Computed values

We ran GW (G₀W₀@PBE) on HfTiO₄ [P4̄m2] and found that its calculated electronic band gap is 3.9 eV. In the lab, HfTiO4 (orthorhombic, Pbcn) shows an optical gap of 3.42 eV (nanostructure, nanocrystalline sputtered film, allowed indirect transition, optical transmission).
We ran DFT (LDA) on Nb₈C₅N [Cmmm] (ε_biax = -1.5% in the (010) plane, all other strains zero) and found that its calculated electronic band gap is 0.0 eV.
When Na₄SSe [Amm2] (cell parameters taken from Ag₄SSe) is calculated with DFT (r2SCAN), the calculated electronic band gap is 2.6 eV.
We ran DFT (PBE) on LiTiS₂ [C2/m] (cell parameters taken from LiCrS₂) and found that its calculated electronic band gap is 0.0 eV.
We ran hybrid DFT (HSE06) on monoclinic Na₃ScF₆ and found that its calculated electronic band gap is 9.4 eV.
When TiSiC₂ [Cm] is calculated with HSE06+D3(BJ), the calculated electronic band gap is 1.7 eV.
When a sheet of WMoS4 (+3.2% uniaxial strain along a shortest lattice vector, other dimensions held) is calculated with GFN1-xTB (tight binding), the calculated electronic band gap is 1.4 eV.
We ran hybrid DFT (HSE06) on Zn2STe [P3m1] (+3.38% shear strain between [1-100] and [11-20]) and found that its calculated electronic band gap is 1.2 eV. In the lab, unstrained ZnS0.5Te0.5 (alloy) shows a band gap of 2.36 eV.